Calculated properties

FeLaCa2O6 (R-3), neutral La-on-Ca antisite defect, 40-atom cell, from the pure elements; r2SCAN meta-GGA (remark: not the ground state; doubtful); formation energy: -2.2 eV
In4PAs2Sb (P1), neutral In vacancy (next to 2 As and 2 Sb), 32-atom cell, from the pure elements; mBEEF (remark: doubtful: it includes the strain energy of another functional's geometry); formation energy: 2.7 eV
Ni3PtSi5 (P3m1), neutral Ni vacancy (next to 1 Pt and 7 Si), 36-atom cell, from the pure elements; DFT (PBEsol); formation energy: 2.0 eV
GaCuZr (P-6m2), neutral Ga-on-Zr antisite defect (site 2 of 2), 36-atom cell, from the pure elements; DFT (PBEsol); formation energy: 2.0 eV
In6N5As (Cm), neutral N vacancy (site 2 of 3), 36-atom cell, from the pure elements; MACE-MPA-0 (machine-learned potential); formation energy: 0.7 eV
AgYS2 (P-421m), neutral S vacancy, 32-atom cell, from the pure elements; r2SCAN meta-GGA; formation energy: 3.3 eV
In4Cu3Ni5 (P2/m), neutral Cu vacancy (next to 4 In and 8 Ni), 24-atom cell, from the pure elements; PET-OMat-S (machine-learned potential); formation energy: 0.9 eV
CoZr6Si2 (P31m), neutral interstitial O, 27-atom cell, from the pure elements; OFR2 (remark: doubtful: it includes the strain energy of another functional's geometry); formation energy: -4.1 eV
AuLa2LiO2Se2 (P-4m2), neutral Au vacancy, 32-atom cell, from the pure elements; HSE06 hybrid DFT (remark: doubtful: it includes the strain energy of another functional's geometry); formation energy: 0.6 eV
GaNi4Fe3 (I4/mmm), neutral Ni-on-Ga antisite defect, 32-atom cell, from the pure elements; DFT (PBEsol); formation energy: 0.6 eV
MnCrNb2 (P4/mmm), neutral Cr vacancy, 32-atom cell, from the pure elements; r2SCAN+rVV10; formation energy: 1.6 eV
Al3CuRh4 (Pmmm), neutral Cu-on-Al antisite defect (14-fold site), 32-atom cell, from the pure elements; BEEF-vdW (remark: doubtful: it includes the strain energy of another functional's geometry); formation energy: 2.3 eV
Na2ZnO2 (P21/c), neutral O interstitial, 40-atom cell, from the pure elements; DFT-LDA (remark: doubtful: it includes the strain energy of another functional's geometry); formation energy: -0.1 eV
Au3Ag2 (P4/m), neutral Ag vacancy, 30-atom cell, Au-rich; HSE06 hybrid DFT (remark: doubtful: it includes the strain energy of another functional's geometry); formation energy: 0.6 eV
AlZn2Ba (R-3m), neutral Al-on-Zn antisite defect, 32-atom cell, from the pure elements; HSE06 hybrid DFT (remark: doubtful: it includes the strain energy of another functional's geometry); formation energy: 0.1 eV
AgNi3Co4 (P2/m), neutral Ni vacancy (next to 8 Co and 4 Ni), 32-atom cell, from the pure elements; r2SCAN meta-GGA; formation energy: 1.9 eV
Sn4InPd3La2 (P-4m2), neutral Sn vacancy (site 2 of 3), 30-atom cell, from the pure elements; WC (remark: doubtful: it includes the strain energy of another functional's geometry); formation energy: 2.2 eV
MnBaAs2O8 (C2/m), neutral O vacancy (site 1 of 3), 36-atom cell, from the pure elements; DFT (PBEsol) (remark: not the ground state); formation energy: 2.0 eV
HgCd3Se4 (Pmc21), neutral Hg self-interstitial, 32-atom cell, from the pure elements; r2SCAN meta-GGA; formation energy: 1.5 eV
NiCo6Ge4 (P3m1), neutral Co vacancy (site 1 of 6), 33-atom cell, from the pure elements; DFT (PBEsol); formation energy: 1.0 eV
Al5W2 (P4/mbm), neutral Al-on-W antisite defect, 42-atom cell, W-rich; HSE06 hybrid DFT (remark: doubtful: it includes the strain energy of another functional's geometry); formation energy: 0.1 eV
Al4CuNiCo2 (P4/mmm), neutral interstitial H, 32-atom cell, from the pure elements; DFT (PBEsol); formation energy: 0.5 eV
AgFr2F6 (Fm-3m), neutral interstitial Cu, 36-atom cell, from the pure elements; r2SCAN-L (remark: doubtful: it includes the strain energy of another functional's geometry); formation energy: -6.5 eV
CuIr4La2Si3 (P-4m2), neutral Si vacancy (5-fold site), 30-atom cell, from the pure elements; SevenNet-l3i5 (machine-learned potential); formation energy: 3.2 eV
Pd3MgSr2Ge4 (P-4m2), neutral Mg-on-Ge antisite defect (site 1 of 3), 30-atom cell, from the pure elements; MACE-MPA-0 (machine-learned potential); formation energy: -0.2 eV
Ru4IrNiAl4 (P4mm), neutral Ni-on-Ir antisite, 40-atom cell, from the pure elements; r2SCAN meta-GGA; formation energy: 0.2 eV
BiCu2AgF8 (I422), neutral Ag-on-Cu antisite defect, 24-atom cell, from the pure elements; r2SCAN+D3(BJ); formation energy: 1.6 eV
Pt9Ti2Sc (P4/mmm), neutral interstitial H, 24-atom cell, from the pure elements; r2SCAN meta-GGA; formation energy: 0.8 eV
Al4Ag6Y (P-6m2), neutral Al vacancy (10-fold site), 33-atom cell, from the pure elements; r2SCAN+SOC (remark: doubtful: it includes the strain energy of another functional's geometry); formation energy: 1.3 eV
WMo3S6Se2 (Imm2), neutral S-on-Se antisite, 24-atom cell, from the pure elements; HSE06 hybrid DFT (remark: doubtful: it includes the strain energy of another functional's geometry); formation energy: -0.4 eV
Sn8Cu5Au3 (P-3m1), neutral Au-on-Sn antisite defect (site 4 of 4), 48-atom cell, from the pure elements; DFT (PBEsol); formation energy: 0.4 eV
MgCrGaS4 (Imma), neutral Ga-on-Cr antisite, 28-atom cell, from the pure elements; MACE-MPA-0 (machine-learned potential); formation energy: 0.4 eV